Computed values

GLLB-SC predicts that SnC (tin carbide) (No. 186) has a calculated electronic band gap of 1.3 eV.
B3PW91 gives 2H-WSe2 (P63/mmc) a calculated electronic band gap of 1.9 eV. In experiments on it, the band gap is 1.2 eV (n-type).